Simulation summary

At the r2SCAN+rVV10 level, a bilayer of GaSe-type GaInS2 (S-Ga-In-S from the bottom) sliding from AbbA BccB to AbbA CaaC stacking (anion positions in capital letters, lowest atomic plane first) (remark: not checked against measurements; the shear stress is rough) shows a peak interlayer shear stress (out of AbbA BccB stacking) of 330 MPa.
According to RPBE + defect scattering theory, Cl at a vacancy of Nb near Nb on Al's site in triniobium aluminide (Pm-3n) (remark: not checked against measurements; the lattice has imaginary phonons in one or more functionals; may not be converged with the cell's size; may depend on the cell's size) has a residual resistivity per atomic percent in the dilute limit of 54.3 μΩ cm per at.%.
At the r²SCAN level, a Zn atom (neighbours O at 1.88, 2.00 and 2.06 Å; H at 1.62 Å; nearest metal In at 3.02 Å; 1.62 Å from the defect) at an O vacancy holding one H (charge -1; as H on metal; the missing O was bonded to 3 In and 1 Zn; nearest metals In at 1.9 Å, Zn at 2.2 Å, In at 2.3 Å, In at 2.5 Å and Ga at 3.2 Å) in amorphous 4:1:1 indium-gallium-zinc oxide (remark: such values missed their lab check; a learned potential made the glass; it may ionize in a larger cell; metals trap two of the electrons, and in HSE06 such forms are almost never as stable as charge +1) shows a C_Q (e²qQ/h) of ⁶⁷Zn of -20.7 MHz and a quadrupole asymmetry parameter η of 0.81.
According to r2SCAN on HSE06 geometries, B-site Ti in zinc-blende boron nitride (charge -1, spin 1, about Td symmetry, nucleus: B with 4 N at 1.56 to 1.57 Å, 4.42 Å from the atom with the most spin, mean of 24 alike) (remark: in a test radical the isotropic part was over 25% off the all-electron value) has an isotropic component of the boron-11 hyperfine interaction of 0.33 MHz and a ¹¹B anisotropic hyperfine constant b (A∥ = a + 2b) of 0.24 MHz.
At the LC-ωPBE-D3(BJ)/SMD//B3LYP-D4 level, Si–N bond cleavage in SiF3-NHCH3 (a cluster model of SiCN) by HF2⁻ in aqueous solution (microsolvated by 3 extra waters, 1 mol/L etchant, associative route) (remark: this method missed its lab check) shows a complexation free energy at 25 °C (reactant complex minus separated reactants) of 30.9 kJ mol⁻¹, a Gibbs energy change from the separated reactants to the first intermediate (adduct) at 25 °C of -14.6 kJ mol⁻¹, a Gibbs free energy of TS2 (2 H transfers) relative to the separated reactants at 25 °C of -5.4 kJ mol⁻¹, a Gibbs energy ΔG of the 2nd intermediate (addition complex) relative to the infinitely separated reactants at 25 °C of -53.7 kJ mol⁻¹, a Gibbs energy ΔG of transition state 3 (silicon–fluorine bond formation) at 25 °C with respect to the reactants at infinite separation of -34.0 kJ mol⁻¹ and a relative free energy ΔG of the adduct INT3 at 25 °C with the separated reactants as reference of -107.8 kJ mol⁻¹.
At the r²SCAN level, Al-site Mg next to Al-site Ge in sapphire (aluminum(III) oxide) (in the q = 0 charge state) shows a mean QTAIM charge q(O) of 3 atoms 1.5 Å from the centre of the defect of -1.55 e, an average Bader charge of 3 O atoms 2.8 Å from the defect center (lower-valued of 2 types at that distance) of -1.66 e, a mean net Bader charge of 3 oxygen atoms located 2.8 Å from the center of the defect (algebraically higher of 2 site types there) of -1.55 e, a mean QTAIM charge q(Al) of 3 atoms 2.8 Å from the centre of the defect of 2.52 e and a mean QTAIM charge q(Al) of 2 atoms 2.9 Å from the centre of the defect of 2.52 e.
At the r2SCAN on HSE06 geometries level, O-site S next to Si-site C in alpha-quartz silicon(IV) oxide (charge -1, spin 1/2, about C1 symmetry, nucleus: C with 3 O at 1.33 to 1.36 Å, part of the defect and with the most spin) (remark: a lower, rearranged state exists) shows a net spin within the atom's Voronoi cell of 0.657 electrons.
At the r2SCAN+rVV10//rev-vdW-DF2 level, (110)-oriented RuAl with Al(CH3CH(CH2)CH3)2Cl adsorbed on its Al/Ru-terminated surface (remark: the same calculation in rev-vdW-DF2 missed its lab check; the slab's lower magnetic state isn't used) shows an adsorption energy, with more negative values meaning stronger binding of -2.96 eV and a formation energy referenced to solid Al and gas-phase CH4, HCl and H2 of 1.66 eV.
According to ωB97M-V/C-PCM//B3LYP-D4, the aqueous oxidation of the Ge-Ge bond of Ge(OH)2-Ge on an edge of a ten-atom cage cut from germanium and capped with H, as on a (100) face (a cluster model of germanium) by peracetic acid (3 additional explicit water molecules, 1 M etchant, stepwise oxidation) (remark: this method missed its lab check; the change with temperature is unreliable; B3LYP-D4 and ωB97M-V disagree, so the saddle may be misplaced; probably too high, as this functional overestimates saddles with a long O-O bond; ωB97M-V's barriers for Ge and SiGe are far above those from measured etch rates) has a lg(k/s⁻¹) per bond from Eyring theory at 80 °C and c(etchant) = 1 mol/L of -5.7.
At the optB88-vdW//rev-vdW-DF2 level, the reaction AlCl3* → AlCl2* + Cl* on Al-terminated θ-CuAl2(001) precovered with 2.2 hfac per nm² (1.83 nm² cell, hfac: hexafluoroacetylacetonate) (remark: the same calculation in rev-vdW-DF2 missed its lab check on clean surfaces' barriers; the surface itself rearranges; counts from the reactant's rearranged layer; the search may have missed a lower arrangement of the layer; the clean surface's cell may differ in width) shows a ΔΔE_TS (covered − clean, each vs. gas phase) of 0.55 eV.
According to DD-r2SCAN, Hf-site Ta next to O-site S in baddeleyite-type hafnium(IV) oxide (lowest-energy configuration for each charge state) (remark: the supercell may bias an open shell's anisotropy; not checked against measurements) has a dE_f/dε_∥ ((001) biaxial strain, tension positive, charge state -1, EF = E_VBM) of -304 meV/% and a first derivative of the defect formation energy with respect to tensile strain, [100] uniaxial stress, q = -1, Fermi level pinned at the top of the valence band of -72 meV/%.
At the r2SCAN molecular dynamics level, the recoil ejection of F from the surface of clean Al(110) + 1.1 F/nm² (individual trajectory of fluorine recoiling perpendicularly outward from the very top of the slab, initial kinetic energy 6.581 eV, 1 F–Al bond to the surface, 0 K, 0.90 nm² cell) (remark: the fragment may still share charge with the slab where its flight was stopped) shows a ΔE_pot at 74.97 fs of 5.37 eV.
At the r²SCAN level, a Ga atom (bonded to 4 O; 2.07 Å from the defect) at an O vacancy holding one H (charge +1; as H on metal; the missing O was bonded to 3 Ga; nearest metals Ga at 1.9 Å, Ga at 2.1 Å, Ga at 2.4 Å, Ga at 3.4 Å and Ga at 3.6 Å) in In-Ga-O in the amorphous phase (In:Ga at. ratio 1:5) (remark: not checked against measurements; a learned potential made the glass; includes a lasting rearrangement of the glass; without the cell's charged background, about 0.2 eV higher per unit of positive charge; with the core hole its sign may differ) shows an initial-state chemical shift of the Ga 1s binding energy from its mean in the defect-free film of 0.82 eV and a defect-induced initial-state shift in the Ga 1s binding energy of the same atom of 0.13 eV.
According to HSE06+D3(BJ), an S vacancy with added H near the interface of amorphous HfO2 on monolayer WS2 (1.5 Å into the monolayer WS2 from interface 1) (remark: one site in one model) has a net spin polarization N↑ − N↓ in charge state -2 of 1 μ_B, a shortest bond length of the H atom, to W, charge state -2 of 1.825 Å, an IAO charge on the hydrogen atom (q = -2) of -0.16 e and a highest Hirshfeld atomic spin density, on W, q = -2 of 0.51 μ_B.
At the RPBE//rev-vdW-DF2 level, the reaction Al(N(CH3)2)(Me-amd)* → Al(N(CH3)2)* + Me-amd* on Al/Cu-terminated η2-CuAl(001) (axes b < c < a) (Me-amd: N,N'-dimethylacetamidinate) (remark: the saddle has no imaginary mode on a rigid slab; DFT didn't follow the whole path) shows an energy barrier for the surface reaction from the adsorbed initial state of 1.21 eV.
At the r2SCAN+rVV10//rev-vdW-DF2 level, the dissociation step *RuCl2(CO)3 → *RuCl2(CO)2 + *CO on Si/Ru(0001) with 11.8 Si atoms per nm² already on the surface (1.02 nm² of surface per periodic cell) (remark: the same calculation in rev-vdW-DF2 missed its lab check on clean surfaces' barriers; the surface itself rearranges; an adsorbed state may be short-lived; it may split as it lands; the layer has a lower arrangement that the search missed; the barrier may be too high, as the path starts above the reactants' lowest state; the layer rearranges into a lower form than its reference) shows an energy barrier for the surface reaction from the adsorbed initial state of 1.15 eV.